{"compound": "FeIr₂Ni₈", "space_group": "C2/m", "system": "(100)-oriented surface, 12.3 Å film", "method": "PET-OMat-S (machine-learned potential)", "surface energy [J/m2]": 2.88}
{"compound": "Mg₂CdZn₂Se₅", "space_group": "P1", "system": "neutral zinc-on-selenium antisite (next to 1 Cd and 3 Mg), 30-atom cell, from the pure elements", "method": "SevenNet-0 (machine-learned potential)", "formation energy [eV]": 3.60}
{"compound": "Ga5Al3P2As6", "space_group": "Pm", "system": "Ge substituting for Ga (site 5 of 5), 1 in 10", "method": "DFT (r2SCAN)", "lattice constant a [Å]": 6.902, "lattice constant b [Å]": 3.989, "lattice constant c [Å]": 13.18, "mean distance from the doped site to its 4 nearest neighbours [Å]": 2.482, "change in volume per atom [%]": 0.693}
{"compound": "EuAl₂Ge₂", "space_group": "P3̄m1", "system": "neutral aluminum-on-germanium antisite, 30-atom cell", "method": "hybrid DFT (HSE06)", "density of states within about 0.4 eV of the Fermi level [states/eV per atom]": 0.189, "spin polarisation near the Fermi level [%]": 33.13, "net spin moment of the cell [μB]": 41.45, "largest spin moment on one atom [μB]": 6.904}
{"compound": "Y₂AlGaO₆", "space_group": "P2₁/c", "method": "SCAN", "remark": "doubtful: it includes the strain energy of another functional's geometry", "energy of mixing from YGaO3 and YAlO3 in the Pnma structure [meV/atom]": 4.512}
{"compound": "Cu₇GaAl₄", "space_group": "P1̄", "system": "(001)-oriented surface, 6.3 Å film", "method": "HISS", "work function [eV]": 4.60}
{"compound": "BeCu₂GeSe₄", "space_group": "I4̄2m", "method": "hybrid DFT (HSE06)", "density of states within about 0.4 eV of the Fermi level [states/eV per atom]": 0.008}
{"compound": "Ti₃MoAl₂", "space_group": "P3̄m1", "system": "neutral aluminum vacancy, 54-atom cell", "method": "r2SCAN+SOC", "density of states within about 0.4 eV of the Fermi level [states/eV per atom]": 0.575}